Computed values

r2SCAN predicts that NbCu3 (I4/mmm) has an average DOS within approximately ±0.2 eV of the Fermi level of 0.350 states/eV per atom and an average band velocity magnitude at EF of 4.314 10⁵ m/s.

HISS gives intermetallic Hf₄Zr₂CoBi₂ (Amm2, #38) an average DOS within approximately ±0.2 eV of the Fermi level of 0.436 states/eV per atom.